G0W0@r²SCAN predicts that Ti₃ON (space group R3c) (start: r²SCAN) has a quasiparticle weight Z at the Fermi level by G0W0 from r2SCAN of 0.66, a narrowing of the bands at the Fermi level by G0W0 from r2SCAN of 0.00 % and an occupied bandwidth by G0W0 from r2SCAN of 3.24 eV.

G0W0@r²SCAN predicts that Hf₂Au (space group I4/mmm) (start: r²SCAN) has a quasiparticle weight Z at the Fermi level by G0W0 from r2SCAN of 0.72, a narrowing of the bands at the Fermi level by G0W0 from r2SCAN of 0.00 % and an occupied bandwidth by G0W0 from r2SCAN of 8.84 eV.

G0W0@r²SCAN predicts that L12 AgAu₃ (space group Pm-3m) (start: r²SCAN) has a quasiparticle weight Z at the Fermi level by G0W0 from r2SCAN of 0.78, a narrowing of the bands at the Fermi level by G0W0 from r2SCAN of -2 % and an occupied bandwidth by G0W0 from r2SCAN of 9.49 eV.

G0W0@r²SCAN gives LiSc₃O₄ (space group Pm-3m) (start: r²SCAN) a quasiparticle weight Z at the Fermi level by G0W0 from r2SCAN of 0.64, a narrowing of the bands at the Fermi level by G0W0 from r2SCAN of 2 % and an occupied bandwidth by G0W0 from r2SCAN of 1.71 eV.